Computed values

formula & space group & theory & result \\
\hline
Ir$_{2}$NiLa$_{2}$ & Immm & DFT-r2SCAN & lanthanum 5d occupation number per atom 2.2; La 5d-band center vs. E$_{F}$ (occupied states) -2.70 eV; lanthanum 4f occupation number per atom 0.2; La 4f-band center vs. E$_{F}$ (occupied states) -2.05 eV; nickel 3d occupation number per atom 8.8; Ni 3d-band center vs. E$_{F}$ (occupied states) -1.58 eV \\
Cu$_{2}$SrP$_{4}$ & Fddd & DFT-r2SCAN & copper 3d occupation number per atom 9.7; Cu 3d-band center vs. E$_{F}$ (occupied states) -3.69 eV; phosphorus 3p occupation number per atom 3.9; P 3p-band center vs. E$_{F}$ (occupied states) -4.56 eV \\
C5H6AgClN2O4 & P-1 & r²SCAN+rVV10 & nitrogen 2p occupation number per atom 3.9; mean energy of the filled nitrogen 2p states measured from the valence band edge -5.92 eV; hydrogen 1s occupation number per atom 0.6; mean energy of the filled hydrogen 1s states measured from the valence band edge -7.03 eV; chlorine 3p occupation number per atom 1.4; mean energy of the filled chlorine 3p states measured from the valence band edge -8.80 eV \\
IrMgSi & Pnma & DFT-r2SCAN & iridium 5d occupation number per atom 8.3; Ir 5d-band center vs. E$_{F}$ (occupied states) -3.50 eV; silicon 3p occupation number per atom 3.2; Si 3p-band center vs. E$_{F}$ (occupied states) -4.34 eV \\
C11H11I2N5O4 & C2/c & r²SCAN+rVV10 & nitrogen 2p occupation number per atom 3.3; mean energy of the filled nitrogen 2p states measured from the valence band edge -4.71 eV; iodine 5p occupation number per atom 4.7; mean energy of the filled iodine 5p states measured from the valence band edge -1.49 eV \\
C$_{3}$H$_{9}$BF$_{3}$P & P2$_{1}$/m & r²SCAN+rVV10 & carbon 2p occupation number per atom 3.5; mean energy of the filled carbon 2p states measured from the valence band edge -3.50 eV; hydrogen 1s occupation number per atom 0.7; mean energy of the filled hydrogen 1s states measured from the valence band edge -5.12 eV; boron 2p occupation number per atom 1.1; mean energy of the filled boron 2p states measured from the valence band edge -5.10 eV \\
Pd$_{2}$PbO$_{4}$ & I4$_{1}$/a & DFT-r2SCAN & oxygen 2p occupation number per atom 4.8; O 2p-band center vs. E$_{F}$ (occupied states) -4.38 eV \\
Cu2Ag7 & C2/m & DFT-r2SCAN & copper 3d occupation number per atom 9.8; Cu 3d-band center vs. E$_{F}$ (occupied states) -2.58 eV; silver 4d occupation number per atom 9.9; Ag 4d-band center vs. E$_{F}$ (occupied states) -4.84 eV \\
C$_{34}$H$_{28}$CaN$_{2}$O$_{8}$P$_{2}$ & C2 & r²SCAN+rVV10 & carbon 2p occupation number per atom 2.8; mean energy of the filled carbon 2p states measured from the valence band edge -4.66 eV; phosphorus 3p occupation number per atom 1.1; mean energy of the filled phosphorus 3p states measured from the valence band edge -5.79 eV; oxygen 2p occupation number per atom 4.9; mean energy of the filled oxygen 2p states measured from the valence band edge -3.62 eV \\
Ca2Au2In3Ga & Cm & DFT-r2SCAN & gallium 4s occupation number per atom 1.3; Ga 4s-band center vs. E$_{F}$ (occupied states) -6.39 eV; gallium 4p occupation number per atom 2.6; Ga 4p-band center vs. E$_{F}$ (occupied states) -2.94 eV \\
BiTaTi$_{6}$ & Amm2 & DFT-r2SCAN & titanium 3d occupation number per atom 2.9; Ti 3d-band center vs. E$_{F}$ (occupied states) -1.10 eV; tantalum 5d occupation number per atom 4.2; Ta 5d-band center vs. E$_{F}$ (occupied states) -1.32 eV; bismuth 6s occupation number per atom 1.6; Bi 6s-band center vs. E$_{F}$ (occupied states) -11.98 eV \\
C$_{8}$H$_{9}$N$_{3}$O$_{2}$ & P-1 & r²SCAN+rVV10 & carbon 2p occupation number per atom 2.6; mean energy of the filled carbon 2p states measured from the valence band edge -5.97 eV; hydrogen 1s occupation number per atom 0.7; mean energy of the filled hydrogen 1s states measured from the valence band edge -6.33 eV; oxygen 2p occupation number per atom 4.1; mean energy of the filled oxygen 2p states measured from the valence band edge -5.40 eV \\
Fe$_{2}$SbTe$_{3}$ & Pm & DFT-r2SCAN & iron 3d occupation number per atom 7.0; Fe 3d-band center vs. E$_{F}$ (occupied states) -1.93 eV; antimony 5s occupation number per atom 1.7; Sb 5s-band center vs. E$_{F}$ (occupied states) -9.65 eV; antimony 5p occupation number per atom 3.3; Sb 5p-band center vs. E$_{F}$ (occupied states) -3.51 eV \\
C17H12Br2N4O2S & P-1 & r²SCAN+rVV10 & carbon 2p occupation number per atom 2.7; mean energy of the filled carbon 2p states measured from the valence band edge -4.83 eV; hydrogen 1s occupation number per atom 0.7; mean energy of the filled hydrogen 1s states measured from the valence band edge -5.59 eV; oxygen 2p occupation number per atom 4.7; mean energy of the filled oxygen 2p states measured from the valence band edge -3.59 eV \\
CaMgIrGe2 & I-4m2 & DFT-r2SCAN & iridium 5d occupation number per atom 8.3; Ir 5d-band center vs. E$_{F}$ (occupied states) -2.58 eV; germanium 4s occupation number per atom 1.5; Ge 4s-band center vs. E$_{F}$ (occupied states) -9.08 eV; germanium 4p occupation number per atom 3.5; Ge 4p-band center vs. E$_{F}$ (occupied states) -3.12 eV \\
Bi$_{5}$Sn$_{2}$Ba$_{5}$ & C2/m & r²SCAN+rVV10 & barium 5p occupation number per atom 6.0; Ba 5p-band center vs. E$_{F}$ (occupied states) -14.23 eV; tin 5s occupation number per atom 1.7; Sn 5s-band center vs. E$_{F}$ (occupied states) -7.25 eV; tin 5p occupation number per atom 2.9; bismuth 6s occupation number per atom 1.8 \\
C$_{8}$H$_{12}$ClN$_{3}$O$_{3}$S & P2$_{1}$ & r²SCAN+rVV10 & carbon 2p occupation number per atom 2.5; mean energy of the filled carbon 2p states measured from the valence band edge -6.02 eV; hydrogen 1s occupation number per atom 0.6; mean energy of the filled hydrogen 1s states measured from the valence band edge -6.40 eV; oxygen 2p occupation number per atom 4.6; mean energy of the filled oxygen 2p states measured from the valence band edge -4.02 eV \\
ordered WSe$_{0.5}$S$_{1.5}$ & Pm & r²SCAN+rVV10 & tungsten 5d occupation number per atom 4.9; mean energy of the filled tungsten 5d states measured from the valence band edge -3.81 eV; selenium 4p occupation number per atom 4.2; mean energy of the filled selenium 4p states measured from the valence band edge -3.89 eV; sulfur 3p occupation number per atom 4.3; mean energy of the filled sulfur 3p states measured from the valence band edge -4.25 eV \\
Ba4NiZn3 & Pmm2 & DFT-r2SCAN & barium 5p occupation number per atom 6.0; Ba 5p-band center vs. E$_{F}$ (occupied states) -14.36 eV; nickel 3d occupation number per atom 9.2; Ni 3d-band center vs. E$_{F}$ (occupied states) -1.42 eV; zinc 3d occupation number per atom 10; Zn 3d-band center vs. E$_{F}$ (occupied states) -7.37 eV \\
Ir$_{4}$Ce$_{5}$ & Pnma & DFT-r2SCAN & cerium 5d occupation number per atom 2.3; Ce 5d-band center vs. E$_{F}$ (occupied states) -2.63 eV; cerium 4f occupation number per atom 1.1; Ce 4f-band center vs. E$_{F}$ (occupied states) -0.79 eV; iridium 5d occupation number per atom 7.9; Ir 5d-band center vs. E$_{F}$ (occupied states) -2.73 eV \\
GaZn$_{2}$PdCa & Imm2 & DFT-r2SCAN & gallium 4p occupation number per atom 3.1; Ga 4p-band center vs. E$_{F}$ (occupied states) -2.54 eV \\
Ca3Pm2UN6 & C2/m & DFT-r2SCAN & promethium 5d occupation number per atom 1.6; mean energy of the filled promethium 5d states measured from the valence band edge -1.71 eV; uranium 6d occupation number per atom 2.0; mean energy of the filled uranium 6d states measured from the valence band edge -2.25 eV; uranium 5f occupation number per atom 2.6; mean energy of the filled uranium 5f states measured from the valence band edge -0.98 eV \\
Rb$_{2}$Mn$_{2}$S$_{3}$O$_{12}$ langbeinite & - & r²SCAN+U & oxygen 2p occupation number per atom 5.0; mean energy of the filled oxygen 2p states measured from the valence band edge -3.70 eV \\
BaMgPtZn2 & Imm2 & DFT-r2SCAN & barium 5p occupation number per atom 6.0; Ba 5p-band center vs. E$_{F}$ (occupied states) -13.57 eV; platinum 5d occupation number per atom 9.5; Pt 5d-band center vs. E$_{F}$ (occupied states) -3.08 eV; zinc 3d occupation number per atom 10; Zn 3d-band center vs. E$_{F}$ (occupied states) -7.38 eV \\
AlNa$_{3}$S$_{3}$ & P2$_{1}$/c & DFT-r2SCAN & aluminum 3p occupation number per atom 1.7; sulfur 3p occupation number per atom 5.1; mean energy of the filled sulfur 3p states measured from the valence band edge -1.40 eV \\
potassium strontium phosphate & Pnma & DFT-r2SCAN & potassium 3p occupation number per atom 6.0; mean energy of the filled potassium 3p states measured from the valence band edge -11.37 eV; phosphorus 3p occupation number per atom 1.1; mean energy of the filled phosphorus 3p states measured from the valence band edge -4.56 eV; oxygen 2p occupation number per atom 5.1; mean energy of the filled oxygen 2p states measured from the valence band edge -2.23 eV \\
ZnPtHfSc & F-43m & DFT-r2SCAN & zinc 3d occupation number per atom 9.9; Zn 3d-band center vs. E$_{F}$ (occupied states) -7.69 eV \\
PuAcCaO$_{6}$ & P-31c & r²SCAN+U & actinium 6d occupation number per atom 0.9; mean energy of the filled actinium 6d states measured from the valence band edge -2.38 eV; actinium 5f occupation number per atom 0.4; mean energy of the filled actinium 5f states measured from the valence band edge -1.72 eV; plutonium 6d occupation number per atom 1.6; mean energy of the filled plutonium 6d states measured from the valence band edge -3.10 eV \\
Pd$_{3}$Y$_{2}$ & Immm & DFT-r2SCAN & yttrium 4d occupation number per atom 1.9; Y 4d-band center vs. E$_{F}$ (occupied states) -2.50 eV; palladium 4d occupation number per atom 9.3; Pd 4d-band center vs. E$_{F}$ (occupied states) -3.19 eV \\
UBaLiSe$_{3}$ & P2$_{1}$/m & r²SCAN+rVV10 & barium 5p occupation number per atom 6.0; Ba 5p-band center vs. E$_{F}$ (occupied states) -14.38 eV; uranium 6d occupation number per atom 2.1; uranium 5f occupation number per atom 3.1; U 5f-band center vs. E$_{F}$ (occupied states) -0.75 eV; selenium 4p occupation number per atom 4.9 \\
C$_{2}$CsO$_{6}$Sc & #15 & DFT-r2SCAN & oxygen 2p occupation number per atom 4.8; mean energy of the filled oxygen 2p states measured from the valence band edge -3.13 eV \\
SnZn$_{3}$Ba$_{2}$Ge$_{4}$ & P-4m2 & DFT-r2SCAN & barium 5p occupation number per atom 6.0; Ba 5p-band center vs. E$_{F}$ (occupied states) -13.95 eV; zinc 3d occupation number per atom 10; Zn 3d-band center vs. E$_{F}$ (occupied states) -7.62 eV; tin 5s occupation number per atom 1.5; Sn 5s-band center vs. E$_{F}$ (occupied states) -7.74 eV \\